Calculated properties

r2SCAN meta-GGA run on hexagonal Mg13Ag3 [P-6m2] finished: mean Bader charge (Ag) = -4.06 e